DFT results

According to r2SCAN on HSE06 geometries, Ni on Mg's site in MgO in Fm-3m (charge -1, spin 1/2, about D2h symmetry, nucleus: Ni with 6 O at 2.15 to 2.26 Å, part of the defect and with the most spin) (remark: not checked against measurements) has a quadrupole coupling eQVzz/h of ⁶¹Ni of 100 MHz.